First-principles data

* Co2 Fe1 Zr1 in R-3m, rhombohedral: DFT-r2SCAN (remark: metallic, and in good metals electrons carry most of the heat) bulk over shear modulus 2.51, longitudinal sound speed 5.41 km/s, transverse sound speed 2.76 km/s, mean sound speed 3.09 km/s, Debye temperature 385 K, minimum lattice thermal conductivity 1.1 W/(m K)
* CsKTl2Cl8 in I-4: r2SCAN+rVV10 distance to the next valence band 0.00 eV
* Mn5FeGe3 in P63/mcm: DFT-r2SCAN nearest neighbours (Mn–Ge) 2.46 Å, nearest neighbours (Mn–Fe) 2.58 Å, nearest neighbours (Mn–Mn) 2.64 Å
* Ca1 Ce1 Li2 Te4 in P2/m, monoclinic: r2SCAN shifted to the HSE06 gap+SOC calculated onset above band gap 0.55 eV, onset of direct absorption at 10 per μm 1.80 eV, direct absorption at 589 nm 25 per μm, efficiency of an ideal solar cell 0.5 μm thick by direct absorption 17.7 %
* F4 H2 Rb2 Si1 in C2/m, monoclinic: DFT-r2SCAN electron density of states mass 2.0 m_e, effective density of conduction states at 300 K 7.3e+19 per cm³, distance to the next conduction band 0.20 eV, hole mass 8.6 m_e, hole density of states mass 11 m_e, effective density of valence states at 300 K 9.6e+20 per cm³
* Br5 K2 Sb1 in C2, monoclinic: r2SCAN+rVV10 energy above hull 69 meV/atom, cohesive energy 2.79 eV/atom, density 3.09 g/cm³, formation energy with spin-orbit coupling -1.278 eV/atom
* TlBi2PuO8 in C2/m: DFT-r2SCAN electron density of states mass 2.9 m_e, effective density of conduction states at 300 K 1.2e+20 per cm³, distance to the next conduction band of its spin 0.13 eV, hole mass 1.3 m_e, hole density of states mass 3.9 m_e, effective density of valence states at 300 K 2e+20 per cm³
* tetradymite (Bi14Te13S8): r2SCAN+rVV10 electron density of states mass 0.16 m_e, effective density of conduction states at 300 K 1.6e+18 per cm³, distance to the next conduction band 0.68 eV, hole mass 0.38 m_e, hole density of states mass 0.35 m_e, effective density of valence states at 300 K 5.2e+18 per cm³